Computed values

| Compound | System | Method | Remark | Energy relative to the polar orthorhombic Pca2_1 film [meV per formula unit] |
|---|---|---|---|---|
| vacancy-compensated Zn-doped Pca2₁ ZrO2, Zn on 3.12% of cation sites and vacancies on 1.56% of O sites | epitaxially strained to the (111) plane of the polar phase at 0% biaxial strain, in its own lowest-energy orientation, single Zr31ZnO63 SQS | DFT (LDA) | not checked against measurements | 0.0 |
| polar orthorhombic (Pca21) ZrO2 with Ga on 6.25% of the cation sites and compensating vacancies on 1.56% of the O sites | clamped to the polar phase's (111) plane at +2% biaxial strain, in its own lowest orientation, one quasi-random Zr30Ga2O63 cell | DFT (LDA) | not checked against measurements | 0.0 |
| t-Hf0.5Zr0.5O2:Ba (P42/nmc) with 3.12% Ba on the cation sublattice and 1.56% charge-compensating V_O on the O sublattice | epitaxially strained to the (111) plane of the polar phase at 0% biaxial strain, in its own lowest-energy orientation, single Zr16Hf15BaO63 SQS | HSE06 on r2SCAN+rVV10 geometries | the same calculation in r2SCAN+rVV10 missed its lab check; the tetragonal cell is distorted, and is tetragonal only on average | 39.7 |
| polar orthorhombic (Pca21) Hf0.5Zr0.5O2 with Ca on 6.25% of the cation sites and compensating vacancies on 3.12% of the O sites | clamped to the polar phase's (111) plane at -2% biaxial strain, in its own lowest orientation, one quasi-random Hf15Zr15Ca2O62 cell | DFT-PBEsol | not checked against measurements | 0.0 |
| monoclinic polymorph of Hf0.5Zr0.5O2 (space group P21/c) | epitaxially strained to the (011) plane of the polar phase at +3% biaxial strain, in its own lowest-energy orientation, single Hf16Zr16O64 SQS | DFT (LDA) | not checked against measurements | -29.5 |
| tetragonal (P42/nmc) HfO2 with Gd on 12.5% of the cation sites and compensating vacancies on 3.12% of the O sites | clamped to the polar phase's (111) plane at 0% biaxial strain, in its own lowest orientation, one quasi-random Hf28Gd4O62 cell | HSE06 on r2SCAN+rVV10 geometries | the same calculation in r2SCAN+rVV10 missed its lab check; the tetragonal cell is distorted, and is tetragonal only on average | -8.0 |
| orthorhombic Pca2₁ ZrO2 | lattice-matched to the polar phase's (011) plane under -2% biaxial strain, in its own preferred orientation by energy | DFT-PBEsol | not checked against measurements | 0.0 |
| vacancy-compensated Lu-doped Pca2₁ Hf0.5Zr0.5O2, Lu on 6.25% of cation sites and vacancies on 1.56% of O sites | epitaxially strained to the (001) plane of the polar phase at +2% biaxial strain, in its own lowest-energy orientation, single Hf15Zr15Lu2O63 SQS | DFT (r2SCAN) | not checked against measurements | -14.6 |
| non-polar orthorhombic HfO2 (space group Pbcn) doped with 6.25 cat.% Gd and charge-balanced by oxygen vacancies on 1.56% of oxygen sites | epitaxially strained to the (111) plane of the polar phase at +3% biaxial strain, in its own lowest-energy orientation, single Hf30Gd2O63 SQS | r2SCAN+rVV10 | not checked against measurements | 44.0 |
| yttrium and niobium co-doped HfO2, monoclinic P21/c polymorph, 6.25% and 6.25% of cation sites respectively | epitaxially strained to the (001) plane of the polar phase at 0% biaxial strain, in its own lowest-energy orientation, single Hf28Y2Nb2O64 SQS | DFT (LDA) | not checked against measurements | -37.1 |
| HfO2:La (6.25 cat%) in the monoclinic P21/c phase with compensating V_O on 1.56% of sites | epitaxially strained to the (001) plane of the polar phase at 0% biaxial strain, in its own lowest-energy orientation, single Hf30La2O63 SQS | HSE06 on r2SCAN+rVV10 geometries | not checked against measurements | -30.0 |
| vacancy-compensated La-doped Pca2₁ Hf0.5Zr0.5O2, La on 12.5% of cation sites and vacancies on 3.12% of O sites | epitaxially strained to the (001) plane of the polar phase at 0% biaxial strain, in its own lowest-energy orientation, single Hf14Zr14La4O62 SQS | HSE06 on r2SCAN+rVV10 geometries | not checked against measurements | 0.0 |
| antipolar orthorhombic (Pbca) Hf0.5Zr0.5O2 with Er on 6.25% of the cation sites and compensating vacancies on 1.56% of the O sites | clamped to the polar phase's (111) plane at +2% biaxial strain, in its own lowest orientation, one quasi-random Hf15Zr15Er2O63 cell | DFT (LDA) | not checked against measurements | -9.5 |
| polar orthorhombic (Pca21) HfO2 with Mg on 6.25% of the cation sites and compensating vacancies on 3.12% of the O sites | clamped to the polar phase's (001) plane at -2% biaxial strain, in its own lowest orientation, one quasi-random Hf30Mg2O62 cell | HSE06 on r2SCAN+rVV10 geometries | not checked against measurements | -34.3 |
| t-ZrO2:Nd (P42/nmc) with 6.25% Nd on the cation sublattice and 1.56% charge-compensating V_O on the O sublattice | epitaxially strained to the (001) plane of the polar phase at -2% biaxial strain, in its own lowest-energy orientation, single Zr30Nd2O63 SQS | DFT (LDA) | the same calculation in r2SCAN+rVV10 missed its lab check | -33.2 |
| t-HfO2 (P42/nmc) with 3.12% N on the anion sites and 1.56% compensating O vacancies (per O site) | in-plane lattice fixed to that of the (001)-oriented polar phase under 0% biaxial strain, own lowest-energy orientation, Hf32O61N2 supercell | HSE06 on r2SCAN+rVV10 geometries | the same calculation in r2SCAN+rVV10 missed its lab check; the tetragonal cell is distorted, and is tetragonal only on average | 58.4 |